Simulation summary

Within PBEsol ΔSCF on r²SCAN+rVV10 geometries, a surface Al atom (bonded to 9 Al, and to Al of the adsorbate; level with the adsorbate-free surface's top heavy atom; one of 2 alike) beside the adsorbed product of the step AlHMe2 → AlMe2* + H* on clean Al(111) (θ = 0.91 nm⁻²) (remark: its lab check passed, but had no case like this; the product may have lower forms) is found to have an E<sub>B</sub>(Al 2p3/2) (E<sub>F</sub> = 0, calibrated to one experimental line) of 72.53 eV and an Al 2p3/2 binding energy shift relative to the substrate peak of -0.11 eV.